Simulation summary

triclinic Zr4ZnCdO (P-1) by r²SCAN+D3(BJ)-ATM (remark: doubtful: it includes the strain energy of another functional's geometry) -> mixing enthalpy with respect to C2/m Zr4Zn2O and C2/m Zr4Cd2O 18.54 meV/atom